Simulation summary

HSE06 gives a Sn_In center in Pd₄In₃ intermetallic [#148] (1 in 12) a substitution energy E_sub of 0.0 eV.
PBEsol predicts that an Au_Cu center in titanium copper hydride Ti₂CuH₂ [#139] (1 in 5) has a substitution energy E_sub of -0.6 eV.
PET-OMat-S (machine-learned potential) predicts that a Pb_Ga center (site 1 of 4) in Ga₄In₄PSb₇ [#6] (1 in 8) has a substitution energy E_sub of 0.8 eV.
r²SCAN predicts that Sn substituting for Ge in Ba2GeSe4 [P21/m] (1 in 4) has a substitution energy E_sub of 0.0 eV.
LDA predicts that Mo substituting for Mg in wurtzite MgTe [P63mc] (1 in 24) (remark: doubtful: it includes the strain energy of another functional's geometry) has a substitution energy E_sub of 5.3 eV.
PBEsol gives V substituting for Ir in Sr4IrO6 [R-3c] (1 in 4) a substitution energy E_sub of -5.2 eV.
HSE06 predicts that a Lu_Pd center in palladium diselenide [#61] (1 in 8) (remark: doubtful: it includes the strain energy of another functional's geometry) has a substitution energy E_sub of -3.0 eV.
optPBE-vdW predicts that a Ca_Sr center in SrGeOSe₂ [#19] (1 in 8) (remark: doubtful: it includes the strain energy of another functional's geometry) has a substitution energy E_sub of 0.3 eV.
PBEsol predicts that a Th_Ce center in cesium cerium copper sulfide CsCeCuS₃ [#63] (1 in 6) has a substitution energy E_sub of -0.5 eV.
PBEsol gives an In_Ge center (site 8 of 11) in Ge₁₁Si₅ [#8] (1 in 33) (remark: doubtful) a substitution energy E_sub of 0.9 eV.
r²SCAN gives an As_Cu center in stannite-type copper zinc tin sulfide (1 in 10) a substitution energy E_sub of 3.2 eV.
PET-OMat-S (machine-learned potential) gives Te substituting for Br in Rb2SeBr4 [I4/mmm] (1 in 16) a substitution energy E_sub of 1.6 eV.